ωB97M-V//r2SCAN+rVV10 run on a-Si₂N₂O with mixed termination (1.7 NH₂ + 3.4 OH + 3.4 NH per nm²), reaction N-H* + SiHCl3 → N-SiHCl2* + HCl, 1.18 nm² periodic slab model (remark: r2SCAN+rVV10 missed its lab check on barriers; its edge-sharing tetrahedra may be unusually reactive; one patch of a glass that a learned potential made; the slab has a lower form) finished: saddle-point energy relative to the isolated reactants = -0.07 eV
r2SCAN + T-matrix and Boltzmann transport run on cubic boron arsenide (space group F4̄3m), H at the As position, neutral charge state, relaxed off-site H configuration (remark: this method missed its lab check) finished: κL at 300 K with 1 × 10¹⁷ defects/cm³ = 1400 W/m-K, kL (300 K, defect conc. 1e18 cm⁻³) = 1080 W/m-K, kL (300 K, defect conc. 1e19 cm⁻³) = 386 W/m-K, lattice thermal conductivity (LTC) with 1 × 10^20 defects/cm^3 at T = 300 K = 101 W/m-K